DFT (r2SCAN) run on Bi2S11 (space group Pmn21) (remark: the crystal is unstable) finished: energy released on O2 uptake = 3.92 eV per molecule
DFT (r2SCAN) run on PbPdPt7Re (space group #139) finished: ρ_calc = 19.54 g/cm^3, ΔE vs. competing phases = 34 meV/atom, cohesive energy = 5.53 eV atom⁻¹, density of states at the Fermi level = 0.71 per eV per atom
r²SCAN+rVV10 run on Mn4Br7Cl3 (space group Cm) finished: E_f = -1.18 eV atom⁻¹
r²SCANh run on CuGaN4Si2 (space group #82) finished: V/N = 10.0 Å^3/atom